Calculated properties

PBE+SOC run on orthorhombic Sn2GePb [Pmm2, no. 25] finished: D(E) averaged from about 0.2 eV below to about 0.2 eV above E_F = 0.124 states/eV per atom
PW91 run on AlInSeTe2, 2D form, constrained to the SbInSeTe2 lattice (remark: doubtful) finished: D(E) averaged from about 0.2 eV below to about 0.2 eV above E_F = 0.258 states/eV per atom
GGA-PBE run on 211 MAX phase Zr2CAl finished: D(E) averaged from about 0.2 eV below to about 0.2 eV above E_F = 0.334 states/eV per atom
PBE+D3(BJ) run on hexagonal SbNbP2I2 [P-6m2, no. 187] finished: D(E) averaged from about 0.2 eV below to about 0.2 eV above E_F = 0.668 states/eV per atom
LDA (VWN) run on trigonal AgCuAl [P3m1, no. 156], under 9 GPa finished: D(E) averaged from about 0.2 eV below to about 0.2 eV above E_F = 0.295 states/eV per atom, Fermi velocity averaged over the Fermi surface = 9.263 10⁵ m/s
GGA-PBEsol run on monoclinic Ag5In4Sn [Cm, no. 8] finished: D(E) averaged from about 0.2 eV below to about 0.2 eV above E_F = 0.332 states/eV per atom
GGA-PBEsol run on cubic Fe3AlGe [Pm-3m, no. 221] (remark: doubtful) finished: D(E) averaged from about 0.2 eV below to about 0.2 eV above E_F = 1.127 states/eV per atom
r²SCAN run on trigonal Nb2S3Se [P3m1, no. 156] finished: D(E) averaged from about 0.2 eV below to about 0.2 eV above E_F = 0.839 states/eV per atom
optB88-vdW run on orthorhombic HfTiN [Cmmm, no. 65] finished: D(E) averaged from about 0.2 eV below to about 0.2 eV above E_F = 0.456 states/eV per atom
GGA-PBEsol run on FeMnCdPb [P4mm], at 1.5 GPa finished: D(E) averaged from about 0.2 eV below to about 0.2 eV above E_F = 0.874 states/eV per atom, Fermi velocity averaged over the Fermi surface = 2.676 10⁵ m/s, spin polarisation in the vicinity of the Fermi level = -60.95 %, largest local spin magnetic moment μ_spin = 3.472 μB
GGA-PBE run on trigonal Ge6O [P-31m, no. 162], under 10 GPa (remark: doubtful: the k-mesh, or the interpolation on it, may be too coarse) finished: D(E) averaged from about 0.2 eV below to about 0.2 eV above E_F = 0.445 states/eV per atom
LAK run on PbAl2TiO6 [P-3m1] finished: D(E) averaged from about 0.2 eV below to about 0.2 eV above E_F = 0.371 states/eV per atom, spin polarisation in the vicinity of the Fermi level = 53.08 %, largest local spin magnetic moment μ_spin = 0.245 μB
rev-vdW-DF2 run on hexagonal CoVN2Cl2 [P-6m2, no. 187] finished: D(E) averaged from about 0.2 eV below to about 0.2 eV above E_F = 0.953 states/eV per atom, spin polarisation in the vicinity of the Fermi level = -42.85 %, largest local spin magnetic moment μ_spin = 2.353 μB
GGA-PBEsol run on cubic HfNi4Sn [F-43m, no. 216], (001) plane strained biaxially by -1% finished: D(E) averaged from about 0.2 eV below to about 0.2 eV above E_F = 0.859 states/eV per atom, strain-induced change in total energy = 2.233 meV atom⁻¹, half-trace of the in-plane stress tensor (compression negative) = -2.635 GPa
r²SCAN run on trigonal In2GaAs2Sb [P3m1, no. 156], +3.6% [1-100]/[0001] shear strain finished: D(E) averaged from about 0.2 eV below to about 0.2 eV above E_F = 0.042 states/eV per atom
GGA-PBE run on orthorhombic ReMoO6 [Amm2, no. 38] finished: D(E) averaged from about 0.2 eV below to about 0.2 eV above E_F = 0.183 states/eV per atom